Ni(111)/w-AlN(0001)/Ni(111) capacitor in short circuit, ferroelectric: 8 cation layers, single domain, electrodes: FCC Ni strained to the ferroelectric, interfaces: abrupt; PBEsol on r2SCAN+rVV10 geometries (remark: not checked against measurements); out-of-plane electric field in the film (negative if it opposes the polarization) 1.3 MV/cm
gas-phase reaction Sn(OtBu)4 + H2S → Sn(OtBu)3(SH) + tBuOH; PBE0-D3(BJ) (remark: not checked against measurements); reaction enthalpy at 298 K -32.5 kJ/mol; reaction entropy at 298 K and 1 bar 49 J/(mol K)
gas-phase reaction Ge(dmamp)2 → Ge(dmamp) + dmamp, dmamp: 1-dimethylamino-2-methyl-2-propoxo; a collision-limit estimate on ωB97M-V//PBE0-D3(BJ) (remark: not checked against measurements); log10 of an upper bound on the high-pressure rate constant in s⁻¹ (200 °C) -22.9; log10 of an upper bound on the high-pressure rate constant in s⁻¹ (300 °C) -15.1; log10 of an upper bound on the high-pressure rate constant in s⁻¹ (400 °C) -9.6
ZnGaInO4 (P2/m, monoclinic), Li_Zn, Ga and Zn ordered in rows, charge 0, spin 1/2, about C1 symmetry, nucleus: In with 6 O at 2.14 to 2.26 Å, 3.11 Å from the atom with the most spin; HSE06; quadrupole coupling eQVzz/h of ¹¹⁵In 209 MHz; field-gradient asymmetry η 0.58; net spin on the atom (in its Voronoi cell) -0.003 electrons; net s spin on the atom (in its PAW sphere) -0.001 electrons; net p spin on the atom (in its PAW sphere) -0.002 electrons
3C-SiC (F-43m, cubic), Mg_i, 1×10²⁰ cm⁻³ of defects in the +2 charge state, neglecting phonon-carrier scattering; PBEsol (partly with r2SCAN force constants) + T-matrix and Boltzmann transport (remark: the same calculation in r2SCAN missed its lab check on dopants that give free carriers; the defect's scattering is probably a little low; may not be converged in the phonon mesh); lattice thermal conductivity at 300 K (free paths limited by boundaries to 20 nm) 26.5 W/(m K); lattice thermal conductivity at 300 K (free paths limited by boundaries to 100 nm) 58.5 W/(m K); lattice thermal conductivity at 300 K (free paths limited by boundaries to 1000 nm) 122 W/(m K)
amorphous Si3N4 surface with 4.3 NH2 nm⁻² and 4.3 NH nm⁻², reaction [C5H7O2]* + Ru(tmm)(CO)3 → [C5H7O2]Ru(tmm)(CO)2* + CO (Ru(tmm)(CO)3 = tricarbonyl(trimethylenemethane)ruthenium) at a full inhibitor layer of acetylacetone (enol) (bound by Hacac + NH2* → C5H7O2* + NH3; 3.4 per nm²), less one molecule per cell,, simulation cell cross-section 1.16 nm²; HSE06-D3(BJ)//r2SCAN+rVV10 (remark: not checked against measurements; its edge-sharing tetrahedra may be unusually reactive; one patch of a glass that a learned potential made; the slab has a lower form); reaction energy (from the separated reactants to the adsorbed products) 0.57 eV; reaction energy (from the separated reactants to the separated products) 0.76 eV
a 3-atom Ta cluster on graphene, lowest form found, unreacted with the surface; r2SCAN+rVV10 (remark: this method missed its lab check); binding energy per atom against isolated adatoms (positive if bound) 2.51 eV; energy to detach one atom as an isolated adatom 4.59 eV; energy per atom relative to the bulk metal 4.04 eV; binding energy per atom against free atoms (positive if bound) 4.26 eV
clean (001) surface of monoclinic WO3, ordered monolayer of the phosphonic acid C8H19O3P (R-PO(OH)2 → RPO3H* + H*, R = octyl, H* on a surface anion), coverage 1.84 molecules nm⁻², 1 per surface cell; rev-vdW-DF2 (remark: not checked against measurements; protons moved, so the layer isn't quite the equation's product); reaction energy per molecule (from the uncoated surface and the gas, negative if favourable) -2.54 eV; reaction energy per area (from the uncoated surface and the gas, negative if favourable) -4.7 eV/nm²
an isolated pair of neutral Sb and Te atoms, lowest electronic state found, head-on collision, by centre-of-mass energy; scalar-relativistic Hartree-Fock (remark: not checked against measurements); distance of closest approach (at 1000 eV) 0.744 Å; distance of closest approach (at 3000 eV) 0.534 Å
bare, unpassivated (001) surface of the C54 polymorph of TiSi2, surface Ti atom (bonded to 8 Si, and to F of the adsorbate; level with the adsorbate-free surface's top heavy atom; one of 3 alike) beside intact adsorbed hexafluorobutadiene, areal coverage of 0.64 per square nanometer; PBEsol ΔSCF on r2SCAN+rVV10 geometries (remark: its lab check passed, but had no case like this; the thin slab distorts; the surface is metastable, as it has a lower form; at best metastable, as a reacted form is lower); core-level Ti 2p3/2 binding-energy shift (relative to the substrate's own line) 0.51 eV
bare θ-TaN(0001), ending in Ta; r2SCAN ΔSCF on r2SCAN+rVV10 geometries (remark: its lab check passed, but had no case like this; its calibration, in a metal, may not carry over); core-level Ta 4f7/2 binding energy (interior line, in the bulk, from the Fermi level, calibrated to one measured line) 23.52 eV
(321) twin boundary in C11b-structured MoSi2; RPBE (remark: not checked against measurements); grain boundary energy 1.410 J/m²
amorphous Si30B8O72 (borosilicate glass, 4 B : 15 Si), reaction B-O + H2O → B-OH + H-O of one molecule with one B-O bond, for cleavage of one typical 1.37 Å bond between the B under attack (bound to 3 O) and the departing O (bound to 1 B and 1 Si, bond angle 130°); PBE0-D3(BJ) on r2SCAN+rVV10 geometries (remark: barely checked against measurements; the glass is a bond-switching model; other bonds change too; probably about 0.2 eV too low, to judge by coupled cluster on molecules); activation barrier (from the molecule's lowest state beside the bond) 1.35 eV
amorphous sp²-bonded BN, one Kr atom, at one cell's lowest site, centred 2.87 Å from the nearest atom of the undisturbed glass, closest contact Kr to N 3.05 Å, at rest; r2SCAN+rVV10 (remark: the glass is a bond-switching model); harmonic wavenumber of the guest with the glass held still (highest mode) 130 cm-1; harmonic wavenumber of the guest with the glass held still (2nd highest mode) 80 cm-1; harmonic wavenumber of the guest with the glass held still (3rd highest mode) 60 cm-1
polar Pca2₁ orthorhombic ZrO2, (111) epitaxial film, in-plane biaxial strain -3%; r²SCAN (remark: not checked against measurements); mean static permittivity (at fixed strain) 24.4; static permittivity normal to the film (at fixed strain) 26.2; mean optical permittivity 5.05; static permittivity along the long axis a (at fixed strain) 20.4; static permittivity along b (at fixed strain) 25.2; static permittivity along the polar axis c (at fixed strain) 27.8
neutral complex [Zn(H3SiO4)(OH)(H2O)4] in water, octahedral, singlet, ligand bound by 1 O, protonated at O ×3; ligand, in any protonation state: silicate; B3LYP-D4/C-PCM with no outer waters; highest harmonic wavenumber 3830 cm-1
MgAl2O4 in the amorphous state, reaction Al-O + H2O → Al-OH + H-O of one molecule with one Al-O bond, attack on Al bonded to 4 O, cleaving one typical 1.78 Å bond to O that links 3 Al, at 112° and 117° to that bond; r2SCAN+rVV10 (remark: this method missed its lab check on reaction energies; a learned potential made the glass; other bonds change too; the search is unsure in glasses with a metal; the attacked bond doesn't fully break); free energy of reaction (each gas at 1 bar, 25 °C) 1.37 eV; free energy of reaction (each gas at 1 bar, 400 °C) 2.03 eV; free energy of reaction (each gas at 1 bar, 900 °C) 2.88 eV
EtSH adsorbed on bare β-Ga2O3(010), coverage 0.73 × 10¹⁴ cm⁻², molecular state; r2SCAN+rVV10 (remark: the surface is metastable, as it has a lower form; at best metastable, as a reacted form is lower in r2SCAN+rVV10); deformation energy of the surface 0.45 eV; deformation energy of the adsorbate 0.10 eV; interaction energy of the deformed adsorbate and surface -2.25 eV; nonlocal dispersion term of the adsorption energy -0.32 eV
the gas-phase ligand exchange NiCl2 + Al(CH3)3 → Ni(CH3)Cl + Al(CH3)2Cl; ωB97M-V//ωB97X-D3(BJ) (remark: not checked against measurements); reaction enthalpy at 298 K -15.4 kJ/mol; Gibbs energy of reaction at 100 °C and 1 bar -26.0 kJ/mol; Gibbs energy of reaction at 200 °C and 1 bar -29.2 kJ/mol; Gibbs energy of reaction at 300 °C and 1 bar -32.3 kJ/mol; Gibbs energy of reaction at 400 °C and 1 bar -35.5 kJ/mol
zincblende AlAs (F-43m, cubic), Co_Al, q = -1, 2S = 3, no scattering by free electrons or holes; HSE06 (partly with r2SCAN force constants) + T-matrix and Boltzmann transport (remark: the same calculation in r2SCAN missed its lab check on dopants that give free carriers; the defect's scattering is probably a little low; leaves out scattering by the defect's spin or reorientation); lattice thermal conductivity at 300 K (1e17 defects/cm³) 100 W/(m K); lattice thermal conductivity at 300 K (1e18 defects/cm³) 99.0 W/(m K); lattice thermal conductivity at 300 K (1e19 defects/cm³) 91.0 W/(m K); lattice thermal conductivity at 300 K (1e20 defects/cm³) 57.8 W/(m K); lattice thermal conductivity at 300 K (1e21 defects/cm³) 23.0 W/(m K)
an isolated pair of neutral Te and I atoms, lowest electronic state found, head-on collision, by centre-of-mass energy; scalar-relativistic Hartree-Fock (remark: not checked against measurements); distance of closest approach (at 1 eV) 2.250 Å; distance of closest approach (at 3 eV) 2.131 Å; distance of closest approach (at 10 eV) 1.901 Å; distance of closest approach (at 30 eV) 1.635 Å; distance of closest approach (at 100 eV) 1.306 Å; distance of closest approach (at 300 eV) 1.025 Å
amorphous Ta2O5 with 4.7 OH per nm², reaction [C5H7O2]* + HfCl4 → Cl* + [C5H7O2]HfCl3* at a full inhibitor layer of acetylacetone (enol) (bound by Hacac + OH* → C5H7O2* + H2O; 3.1 per nm²), 1.27 nm² cell; ωB97M-V//r2SCAN+rVV10 (remark: not checked against measurements; in the adsorbed product the ligand only bridges to the surface; one patch of a glass that a learned potential made; the slab has a lower form); reaction energy (from the separated reactants to the adsorbed products) -1.32 eV
EI fragmentation GaH(PH3) + e⁻ → [PH3]⁺ + GaH + 2e⁻ (gas phase); PBE0-D3(BJ)//ωB97X-D3(BJ) (remark: not checked against measurements); thermochemical threshold energy at 0 K 10.03 eV
Sb_2 on fully CH3-terminated Si(111) (one CH3 on each top Si atom), putative global minimum, unreacted with the surface; r2SCAN+rVV10 (remark: this method missed its lab check); binding energy per atom against isolated adatoms (positive if bound) 1.39 eV; energy to detach one atom as an isolated adatom 2.78 eV; binding energy per atom against free atoms (positive if bound) 1.54 eV
fluorite-type NiSi2, B_Si; PBEsol (remark: not checked against measurements); change in formation energy at a hydrostatic volume change of -1.5% -128 meV; change in formation energy at a hydrostatic volume change of +1.5% 122 meV; change in formation energy at -2% biaxial strain in the (001) plane -124 meV; change in formation energy at +2% biaxial strain in the (001) plane 81 meV; change in formation energy at -1% strain under uniaxial stress along [100] -14 meV; change in formation energy at +1% strain under uniaxial stress along [100] 13 meV
CpH adsorbed on Mo/N-terminated β-Mo2N(001); detailed balance with unit sticking on optB88-vdW//rev-vdW-DF2 (remark: the same calculation in rev-vdW-DF2 missed its lab check on binding energies); log10 of the desorption rate constant in s⁻¹ (200 °C) -9.2; log10 of the desorption rate constant in s⁻¹ (300 °C) -4.3; log10 of the desorption rate constant in s⁻¹ (400 °C) -0.9
AlRh (Pm-3m, cubic), Cl bound to the Rh vacancy, Cl with 8 Al and 5 Rh neighbors, incl. vacancy formation, μ_Cl from HCl with H2 released, μ_Rh from pure Rh; r2SCAN+rVV10 on rescaled r2SCAN geometries (remark: not checked against measurements); solution energy (without zero-point energy) 5.65 eV; solution energy (with zero-point energy from r2SCAN) 5.63 eV
wurtzite GaN co-doped with Ca (25% of cation sites) and Hf (25% of cation sites), fully relaxed, single Ga24Ca12Hf12N48 SQS; LDA (remark: not checked against measurements); longitudinal sound speed along c at open circuit 5.41 km/s
clean Ge(100)-p(2×2) surface with asymmetric dimers, reacted Mo(CO)6 (split into C5MoO5 (on Ge) and CO (on Ge)), areal coverage of 0.78 per square nanometer; r2SCAN on r2SCAN+rVV10 geometries (remark: other products may be lower); shift of the vacuum level by the adsorbate (relative to the adsorbate-free surface) 0.18 eV
clean molybdenum (110) surface, ordered monolayer of the carboxylic acid C19H38O2 (R-COOH → RCOO* + ½ H2, R = octadecyl), coverage 4.77 molecules nm⁻², 1 per surface cell; BEEF-vdW on rev-vdW-DF2 geometries (remark: not checked against measurements); work function of the uncoated surface 4.79 eV
amorphous InZnO_x (In/Zn = 1/1), In atom (bonded to 5 O; 3.42 Å from the defect) at interstitial H (charge +1; as a hydroxyl; nearest metals In at 2.6 Å, In at 2.6 Å, In at 2.7 Å, In at 2.8 Å and In at 2.8 Å); HSE06 on r2SCAN geometries (remark: such values missed their lab check, which had only other elements; a learned potential made the glass; includes a lasting rearrangement of the glass); quadrupole coupling C_Q of ¹¹⁵In -218 MHz
B4 ZnO, Ni_Zn, defect density 1e20 cm-3, +1 charge state, 3 unpaired spins, electron-phonon scattering not included; r2SCAN + T-matrix and Boltzmann transport (remark: this method missed its lab check on dopants that give free carriers; the defect's scattering is probably a little low; leaves out scattering by the defect's spin or reorientation); mean phonon-defect scattering rate (1.5 THz) 0.43 ns⁻¹; mean phonon-defect scattering rate (2 THz) 1.2 ns⁻¹; mean phonon-defect scattering rate (3 THz) 11 ns⁻¹; mean phonon-defect scattering rate (4 THz) 16 ns⁻¹